Computed values

Crystal & Symmetry & System & Theory & Theoretical VBM–CBM gap [eV] \\
\hline
Ge2 Ni2 Np1 & P4/mmm, no. 123 & +0.5% uniaxial strain along [001] & DFT (LDA) & 0.0 \\
Ti2TaMoC3 & P-1 & +1% biaxial strain in the (010) plane & hybrid DFT (HSE06) & 0.0 \\